Simulation summary

Calculations on TiAg<sub>8</sub> (space group I4/mmm, #139) with HSEsol yield a calculated E<sub>g</sub> of 0.00 eV. Calculations on Rb<sub>2</sub>ZrBr<sub>6</sub> (space group Fm-3m, #225) with B3PW91 yield a calculated E<sub>g</sub> of 4.29 eV. With HISS, we obtain for Nb<sub>5</sub>Ru<sub>6</sub>Pt (space group Immm, #71) a calculated E<sub>g</sub> of 0.00 eV. With r²SCAN+SOC, we obtain for HfPd2Au6 (space group C2/m) a calculated E<sub>g</sub> of 0.00 eV. With r²SCAN+SOC, we obtain for RuPt<sub>3</sub> (space group P4/mmm, #123) a calculated E<sub>g</sub> of 0.00 eV. With HSE06, we obtain for SrYAgSTe2 (space group Cmcm) a calculated E<sub>g</sub> of 1.62 eV. Calculations on the (010) surface of Y2RhSi2 (space group C2/m) (4.2 Å film) with WC yield a calculated E<sub>g</sub> of 0.00 eV. Calculations on a ThSi2-type yttrium disilicide(110) slab (space group I4<sub>1</sub>/amd, #141) (11.1 Å film) with GGA-PBEsol yield a calculated E<sub>g</sub> of 0.00 eV. Experiment gives bulk YSi2 (phase not stated) a band gap of 0 eV (metallic, no gap).